| crystal | symmetry | case | theory | remark | surface energy per unit area [J/m²] | expt. |
|---|---|---|---|---|---|---|
| L12 Pt$_{3}$Sn (110) | Pm-3m, #221 | - | DFT (r2SCAN) | - | 1.61 | - |
| RbTbTe2(0001) | R-3m | - | r2SCAN+rVV10 | may be polar | 0.95 | - |
| tetragonal CsFeAs (001) | P4/nmm, #129 | - | r2SCAN+rVV10 | - | 0.14 | - |
| Rh2Ge | Pnma | (210) surface | DFT (r2SCAN) | - | 1.68 | - |
| tetragonal La$_{4}$SbTe$_{7}$ (001) | P-4m2, #115 | - | DFT (r2SCAN) | - | 0.36 | - |
| UVC2 | Pnma | (111) surface | DFT (r2SCAN) | - | 2.41 | - |
| Y3Pt4Ga7 | C2/m | (20-1) surface | r2SCAN+rVV10 | - | 1.48 | - |
| monoclinic Bi$_{3}$AlTa$_{12}$O$_{36}$ (10-1) | Cm, #8 | - | DFT (r2SCAN) | - | 1.08 | - |
| orthorhombic Ti$_{11}$Co$_{4}$Ga$_{9}$ (010) | Cmmm, #65 | - | DFT (r2SCAN) | - | 1.86 | - |
| tetragonal Cu$_{3}$AsS$_{4}$ (112) | I-42m, #121 | - | DFT (r2SCAN) | - | 0.36 | - |
| tetragonal Ta$_{3}$Ge$_{2}$ (221) | P4/mbm, #127 | - | DFT (PBEsol) | - | 1.85 | - |
| BaTiGe3O9 | P-6c2 | (11-22) surface | DFT (r2SCAN) | - | 1.36 | - |
| Zr5In3Si | P63/mcm | (11-20) surface | r2SCAN+rVV10 | - | 1.83 | - |
| orthorhombic BaTi$_{4}$O$_{9}$ (012) | Pmmn, #59 | - | DFT (r2SCAN) | - | 0.82 | - |
| orthorhombic Sm$_{2}$Pd$_{5}$Cu$_{5}$ (112) | Cmmm, #65 | - | DFT (r2SCAN) | - | 1.54 | - |
| Mg8Hg3ZnS12 | P1 | (3-12) surface | DFT (r2SCAN) | - | 0.55 | - |
| orthorhombic Y$_{3}$Ni$_{2}$Zn$_{9}$ (010) | Immm, #71 | non-spin-polarized | DFT (r2SCAN) | - | 1.29 | - |
| Sr4Cu2O7 | C2/m | (112) surface | DFT (r2SCAN) | - | 0.61 | - |
| monoclinic BaTbAgS$_{3}$ (11-2) | C2/m, #12 | - | DFT (r2SCAN) | - | 0.57 | - |
| hexagonal ScRuAl (0001) | P-6m2, #187 | - | DFT (r2SCAN) | - | 1.36 | - |
| A15 V3Ir | Pm-3n | (111) surface | r2SCAN+rVV10 | - | 3.77 | - |
| monoclinic Zn$_{2}$Si$_{2}$Sb$_{3}$P (001) | C2, #5 | - | DFT (r2SCAN) | may be polar | 0.73 | - |
| orthorhombic La$_{2}$Zn$_{5}$Al (211) | Amm2, #38 | - | DFT (PBEsol) | - | 1.12 | - |
| cubic Gd$_{3}$Ni$_{6}$Sn$_{2}$ (110) | Im-3m, #229 | - | DFT (r2SCAN) | - | 1.13 | - |
| hcp Co (0001) | P6$_{3}$/mmc, #194 | - | DFT (r2SCAN) | - | 2.18 | Co (β (HCP), P63/mmc): mean surface energy = 2.1 J/m² |
| Hf2ZrAs | Cmcm | (041) surface | DFT (r2SCAN) | - | 1.98 | - |
| monoclinic Cu$_{2}$HgGeTeSe$_{3}$ (001) | Cm, #8 | - | DFT (r2SCAN) | - | 0.30 | - |
| antifluorite Rh$_{2}$P (100) | - | - | DFT (r2SCAN) | - | 2.00 | - |
| orthorhombic Ti$_{3}$Ni$_{2}$ (011) | Pmmm, #47 | non-spin-polarized | DFT (r2SCAN) | - | 2.26 | - |
| monoclinic Sc$_{5}$GeS$_{5}$ (20-1) | C2/m, #12 | - | DFT (r2SCAN) | - | 0.68 | - |
| Eu3InN | Pm-3m | (110) surface | DFT (r2SCAN) | - | 0.81 | - |
| orthorhombic CrUO$_{4}$ (111) | Pbcn, #60 | - | DFT (r2SCAN) | - | 1.25 | - |